According to MACE-MPA-0 (machine-learned potential), PbSrRu2O6 [Amm2] has an energy of formation of -1.49 eV per atom. According to DFT (LDA), In2GaAlAs4 [P3m1] (remark: doubtful: it includes the strain energy of another functional's geometry) has an energy of formation of -0.26 eV per atom. At the optB88-vdW level, Zr2S3Se [P-3m1] (remark: doubtful: it includes the strain energy of another functional's geometry) shows an energy of formation of -1.56 eV per atom. According to r2SCAN+rVV10, Sn3S2Se4 [C2/m] (C2/m order with 33% unlike pairs) (remark: doubtful: it includes the strain energy of another functional's geometry) has an energy of formation of -0.47 eV per atom. At the DFT-PBE level, Al2SbAs [P-4m2] shows an energy of formation of -0.29 eV per atom. According to DFT-PBEsol, Fe2CoNi5 [Pmmm] has an energy of formation of -0.07 eV per atom. According to PBE+D3(BJ), LaVTe4 [P2/m] has an energy of formation of -0.58 eV per atom. According to rSCAN, HfGe2Si3N8 [C2] (remark: doubtful: it includes the strain energy of another functional's geometry) has an energy of formation of -0.80 eV per atom. According to DFT-PBEsol, LaLuAl2O6 [P4/mmm] (remark: doubtful: it includes the strain energy of another functional's geometry) has an energy of formation of -3.36 eV per atom. At the rVV10 level, SiGe2N4 [P21/m] (remark: doubtful: it includes the strain energy of another functional's geometry) shows an energy of formation of -0.40 eV per atom. At the r2SCAN+D3(BJ) level, NbTi3Si4 [Pmmm] shows an energy of formation of -0.54 eV per atom. At the MACE-MPA-0 (machine-learned potential) level, LuIn2Bi2As [P-6m2] (remark: doubtful: it includes the strain energy of another functional's geometry) shows an energy of formation of -0.16 eV per atom. According to PBE+U, CsNaNiO2 [C2/m] has an energy of formation of -1.21 eV per atom. According to DFT-r2SCAN, hafnium zirconate [Pban] has an energy of formation of -3.83 eV per atom. According to DFT-PBE, ZrSiC2 [P3m1] has an energy of formation of -0.01 eV per atom. At the DFT-PBE level, Nb2O5 [P21/m] (remark: doubtful: it includes the strain energy of another functional's geometry) shows an energy of formation of -2.58 eV per atom. In experiments on Nb2O5 (phase not stated), the formation enthalpy is -455.2 kcal/mol, or -2.82 eV/atom (298 K, combustion calorimetry). At the revPBE level, CaAl2HfO6 [Imm2] (remark: doubtful: it includes the strain energy of another functional's geometry) shows an energy of formation of -2.99 eV per atom. At the DFT-PBEsol level, Hf4In2CN [P-3m1] shows an energy of formation of -0.98 eV per atom. At the TPSS level, SrPbZr2O6 [Pmm2] (remark: doubtful: it includes the strain energy of another functional's geometry) shows an energy of formation of -2.94 eV per atom. At the PET-MAD-S 1.6 (machine-learned potential) level, a two-dimensional crystal of Mo3SnSe8 (remark: doubtful: it includes the strain energy of another functional's geometry) shows an energy of formation of -0.38 eV per atom. At the DFT-PBEsol level, Hf2TaC3 [C2/m] (ordering with C2/m symmetry, 44% of pairs unlike) shows an energy of formation of -0.93 eV per atom. According to PBE+D3(BJ), InSbTe3 [P-1] has an energy of formation of -0.19 eV per atom. At the DFT-r2SCAN level, RuCoPd2Si8 [P2/m] (remark: doubtful: it includes the strain energy of another functional's geometry) shows an energy of formation of -0.28 eV per atom. At the RPBE level, ZrSi3C2Ge2 [P3m1] (remark: doubtful: it includes the strain energy of another functional's geometry) shows an energy of formation of 0.16 eV per atom. According to MACE-MPA-0 (machine-learned potential), SnGeO4 [P321] has an energy of formation of -1.59 eV per atom. According to DFT-PBE, Pb3HfSn2S9 [Cmmm] (remark: doubtful: it includes the strain energy of another functional's geometry) has an energy of formation of -0.38 eV per atom. At the SCAN level, Mo4CP2 [P-62m] (remark: doubtful: it includes the strain energy of another functional's geometry) shows an energy of formation of -0.33 eV per atom. According to MACE-MPA-0 (machine-learned potential), Cs2Pd2PtS4 [Fmmm] has an energy of formation of -0.78 eV per atom. At the r2SCAN+rVV10 level, CdIn2SnO4 [P-3m1] shows an energy of formation of -1.14 eV per atom. At the DFT-PBEsol level, D022 hafnium trialuminide [I4/mmm] shows an energy of formation of -0.40 eV per atom. At the DFT-PBE level, CrMoCN [R3m] shows an energy of formation of -0.12 eV per atom. According to optB88-vdW, ZrPtS2Se2 [P-3m1] (remark: doubtful: it includes the strain energy of another functional's geometry) has an energy of formation of -1.03 eV per atom.